Task: estimate the HISS + one-dimensional multiphonon theory with HSE06 coupling result for bismuth on the titanium site in anatase TiO2 (I41/amd, tetragonal) (net magnetization 0 μB (q = +1), 1 μB (q = 0)) (remark: one charge is never the lowest (negative U); other routes probably dominate; such values missed their lab check badly, and real capture can be far faster).
Answer: direct multiphonon capture cross-section at 300 K (electron capture at charge +1) 9.5e-20 cm²

Q: What does ωB97X-D3(BJ) give for gaseous Mo((CH3)3CN)2Cl2?
A: The dipole moment is 4.98 D.

Q: What does RPBE give for Ru occupying an interfacial Ti site in the coherent C54 TiSi2(001)/O-terminated α-quartz SiO2(0001) heterostructure (one solute atom per 0.59 nm², matched at 1:1 surface cells, rotated by 0.1°, SiO2 strained by -2.9% and -3.4%, with a the shortest axis and c the longest) (remark: the same calculation in r2SCAN missed its lab check; an idealized interface, with no sites tried inside the SiO2; the conductor would break within itself first; the fracture surfaces are metastable; the bare oxygen-rich face may have a lower form)?
A: The Rice-Wang change in the work of separation per solute atom (negative if embrittling) (solute on the TiSi2 fracture surface) is -0.35 eV.

Q: What does PBE0-D3(BJ)/SMD//B3LYP-D4 give for the aqueous cleavage of the B-O bond of B(OH)2-OSi(OH)3 (a cluster model of borosilicate glass) by OH⁻ (2 further explicit waters, etchant at 1 mol/L, associative path) (remark: this method missed its lab check; the change with temperature is unreliable)?
A: The log10 of the Eyring rate per bond in s⁻¹ (80 °C, 1 mol/L of etchant) is 4.4.

Q: What does harmonic transition-state theory on rev-vdW-DF2 give for the reaction Si3H8* → SiH3SiH2SiH2* + H* on Si-terminated tetragonal MoSi2(112) precovered with 1.8 C6H6 per nm² (slab area 1.65 × 10⁻¹⁴ cm² per cell) (remark: this method missed its lab check on clean surfaces' barriers; an adsorbed state may be short-lived)?
A: The log10 of the backward rate constant in s⁻¹ (300 °C, per site at unit coverages) is 0.8.

Task: estimate the r2SCAN+rVV10//rev-vdW-DF2 result for bond cleavage in SiHCl3* giving SiHCl2* + Cl* on Si-terminated C54-TiSi2(111) after preadsorption of 13.2 F atoms nm⁻² (slab area 1.36 × 10⁻¹⁴ cm² per cell) (remark: the same calculation in rev-vdW-DF2 missed its lab check on clean surfaces' barriers; the surface itself rearranges; the layer rearranges into a lower form than its reference; counts from the reactant's rearranged layer; the search may have missed a lower arrangement of the layer; may include a further rebuilding of the surface; the layer is metastable; further bonds break past the saddle).
Answer: activation barrier from the adsorbed reactant 2.82 eV

Q: What does HSE06 give for a near-interfacial V_Si center in a Si4O5N2-on-Si(001) stack (3.4 Å into the Si from interface 1, at a site bonded to 4 Si) (remark: one site in one model; a nearby site is lower; a lower state of another sort isn't counted; not converged with the cell's size; a broken-symmetry spin state; this method missed its lab check)?
A: The effective correlation energy U (charge -1) is 0.40 eV.

Task: estimate the HISS result for scandium on the aluminum site in alpha-Al2O3 (net magnetization 1 μB (q = +1), 0 μB (q = 0)) (remark: from an extrapolated curve; such barriers missed their lab check, and real ones can be far lower).
Answer: classical capture barrier from the configuration-coordinate curves (hole capture at charge 0) 0.20 eV and Marcus capture barrier (hole capture at charge 0) 0.20 eV

Task: estimate the ωB97M-V/SMD//B3LYP-D4 with no outer waters result for the [Ge(C3H4O3)(OH)3]⁻ anion in water (trigonal bipyramidal, singlet, ligand bound by 1 alcohol O and 1 carboxyl O; ligand, in any protonation state: L-lactate).
Answer: Wiberg bond order from Ge to the ligand's alcohol O 0.67, Wiberg bond order from Ge to the ligand's carboxyl O 0.40, lowest Wiberg bond order from Ge to hydroxide 0.65 and highest Wiberg bond order from Ge to hydroxide 0.72

Q: What does r2SCAN give for Si-substituted BAs (F-43m, As-site dopant fraction 3.12%, dopant concentration 1.1×10²¹ cm⁻³) (neutral dopants arranged periodically, fixed undoped r2SCAN cell, without spin-orbit interaction) (remark: the same calculation in HSE06 missed its lab check)?
A: The calculated change in the band gap (undoped host with as many holes in jellium) is 0.019 eV, the optical effective mass (undoped host with as many holes in jellium) is 0.348 m_e and the unscreened plasma energy (undoped host with as many holes in jellium) is 2.13 eV.

Task: estimate the r2SCAN+rVV10//rev-vdW-DF2 result for CCHCHC on CO/Rh(111) at a precoverage of 4.0 CO/nm² (slab area 1.01 × 10⁻¹⁴ cm² per cell) (remark: the same calculation in rev-vdW-DF2 missed its lab check on clean surfaces; the slab's lower magnetic state isn't used).
Answer: formation energy (against CH4(g) and H2(g)) 4.37 eV and change in adsorption energy from the clean surface (positive if weaker) 0.04 eV

Q: What does PBEsol give for the step along [3-31] on the (110) surface of WSi2 (C11b structure, unreconstructed, one layer high, from the vicinal (5 4 -3) surface with terraces 10.2 Å wide, for the W atom with 9 neighbours within 3.13 Å)?
A: The outward displacement from the bulk site (normal to the vicinal surface) is -0.02 Å, the mean change in its bond lengths from the bulk is -0.2 % and the centre of its occupied d states (relative to the Fermi level) is -2.62 eV.

Task: estimate the DD-PBE0 on HSE06 geometries result for hafnium on the germanium site neighboring a hydrogen interstitial in alpha-quartz GeO2 (charge 0, spin 1/2, about C1 symmetry, nucleus: Hf with 4 O at 1.91 to 2.02 Å, part of the defect, 3.07 Å from the atom with the most spin) (remark: this charge is never the stable one).
Answer: net spin on the atom (in its Voronoi cell) 0.058 electrons

Task: estimate the LAK on r2SCAN geometries result for an O atom (bonded to 3 In and 1 Zn at 2.03 to 2.37 Å) in amorphous In-Ga-Zn oxide (In:Ga:Zn = 10:1:1) (defect-free, quenched sample 5) (remark: such values missed their lab check; a learned potential made the glass).
Answer: quadrupole coupling C_Q of ¹⁷O 2.26 MHz

Q: What does DD-PBE0 on HSE06 geometries give for Bi on Y's site in cubic Y2O3 (Ia-3) (charge -3, spin 1/2, on the Y site with 6 O at a mean 2.28 Å, about C1 symmetry, nucleus: Bi with 2 O at 2.36 to 2.41 Å, part of the defect and with the most spin) (remark: this charge is never the stable one; the isotropic part lacks core polarization)?
A: The isotropic ²⁰⁹Bi hyperfine coupling a is -1364 MHz and the axial ²⁰⁹Bi hyperfine coupling b (A∥ = a + 2b) is 627 MHz.

Task: estimate the harmonic transition-state theory on r2SCAN+rVV10//rev-vdW-DF2 result for the reaction Al(CH3CH(CH2)CH3)2* + ZrCp2Cl2* → Al(CH3CH(CH2)CH3)2Cl* + ZrCp2Cl* on Al-terminated D023-ZrAl3(110) (remark: the same calculation in rev-vdW-DF2 missed its lab check on barriers).
Answer: log10 of the forward rate constant in s⁻¹ (200 °C, per site at unit coverages) 4.0, log10 of the forward rate constant in s⁻¹ (300 °C, per site at unit coverages) 5.2, log10 of the forward rate constant in s⁻¹ (400 °C, per site at unit coverages) 6.0 and log10 of the backward rate constant in s⁻¹ (300 °C, per site at unit coverages) 2.4

Task: estimate the LAK ΔSCF on r2SCAN geometries result for an O atom (neighbours Ga at 1.83 Å (which has 4 O), Zn at 1.90 Å (4 O), In at 2.15 Å (5 O); 3.08 Å from the defect) at interstitial H (charge -1; as H on metal; nearest metals Zn at 1.6 Å, Zn at 1.8 Å, Zn at 3.0 Å, Zn at 3.6 Å and Ga at 3.7 Å) in amorphous InGaZnO_x (In/Ga/Zn molar ratio 3/1/2) (remark: not checked against measurements; a learned potential made the glass; usually not the lowest form at this charge; includes a lasting rearrangement of the glass; without the cell's charged background, about 0.2 eV higher per unit of positive charge).
Answer: core-level O 1s binding-energy shift (relative to its element's mean in the defect-free film) 0.23 eV

Q: What does HSE06 give for Mg on B's site next to interstitial H in BN (F-43m) (charge -1, spin 1/2, about C3v symmetry, nucleus: Mg with 1 H at 1.67 Å and 4 N at 1.80 to 1.85 Å, part of the defect, 1.67 Å from the atom with the most spin) (remark: this charge is never the stable one)?
A: The quadrupole coupling eQVzz/h of ²⁵Mg is -11.3 MHz, the field-gradient asymmetry η is 0.00, the net spin on the atom (in its Voronoi cell) is 0.015 electrons, the net s spin on the atom (in its PAW sphere) is -0.001 electrons, the net p spin on the atom (in its PAW sphere) is 0.004 electrons and the net d spin on the atom (in its PAW sphere) is 0.015 electrons.

Task: estimate the optB88-vdW//rev-vdW-DF2 result for the decomposition of adsorbed SiH2I2 to adsorbed SiH2I and adsorbed I on silicon-terminated Mo3Si(110) with 8.9 preadsorbed silicon atoms per square nanometer (slab area 1.35 × 10⁻¹⁴ cm² per cell) (remark: the same calculation in rev-vdW-DF2 missed its lab check on clean surfaces' barriers; DFT didn't follow the whole path; it binds differently on the clean surface).
Answer: energy of the transition state less that on the clean surface, both relative to the gas 1.18 eV

Q: What does DD-PBE0 give for amorphous indium magnesium oxide (In:Mg = 5:1 in atomic ratio) with interstitial hydrogen (independent structural model 4 with 145 atoms) (remark: a learned potential made the glass; not checked against measurements)?
A: The transition level below conduction band (+1/-1, between each charge's most stable site, counting only the hydride at -1) is -0.87 eV and the transition level below conduction band (+1/-1, between each charge's most stable site) is -0.46 eV.

Task: estimate the rev-vdW-DF2 result for the band of the Si-O stretch of OH bonded to Si (mixed with the motion of the slab's own bonds; bend of OH bonded to Si; 6 modes per cell) at the reacting site after the step O-SiMe3* + WF6 → O-WF5* + SiMe3F (earlier: SiMe3(NMe2) binds at O-H and loses NMe2 as HNMe2) on α-cristobalite SiO2(101) with 4.9 single silanols per nm² (1.6 nm² cell) (remark: not checked against measurements; the product may have lower forms).
Answer: infrared intensity (per cell, field normal to the surface) 63 km/mol

Task: estimate the rev-vdW-DF2 result for a 3-atom Pd cluster on bare Si(100), with buckled dimers (p(2×2)) (lowest form found, unreacted with the surface) (remark: the same calculation in r2SCAN+rVV10 missed its lab check; an atom lies within the surface; includes the cost of raising sunken adatoms to the surface; the intact adatom is only metastable; rests on an intact structure that is metastable against reacting with the surface; the flat form isn't level).
Answer: binding energy per atom against isolated adatoms (positive if bound) 0.13 eV and energy to detach one atom as an isolated adatom 0.33 eV

Task: estimate the transition-state theory on r2SCAN+rVV10 result for the reaction N2H4 → NH2* + NH2* (dissociative adsorption) on Cu(110) clean surface (slab model with a 1.08 nm² lateral cell) (remark: this method missed its lab check on barriers; a structure isn't fully relaxed).
Answer: log10 of the rate constant of crossing the barrier in s⁻¹ (from the adsorbed state, 100 °C) 3.6, log10 of the rate constant of crossing the barrier in s⁻¹ (from the adsorbed state, 200 °C) 5.8, log10 of the rate constant of crossing the barrier in s⁻¹ (from the adsorbed state, 300 °C) 7.2 and log10 of the rate constant of crossing the barrier in s⁻¹ (from the adsorbed state, 400 °C) 8.2

Task: estimate the PBEsol on r2SCAN geometries result for indium impurity atoms dissolved in WC (P-6m2, hexagonal) (chemical potentials bounded by the elemental phases or spontaneous vacancy formation, competing compounds not considered) (remark: the same calculation in r2SCAN missed its lab check; this route is in doubt).
Answer: equilibrium activation energy of diffusion by C vacancies, from its most stable site (W-rich) 9.13 eV and equilibrium activation energy of diffusion by C vacancies, from its most stable site (C-rich) 10.60 eV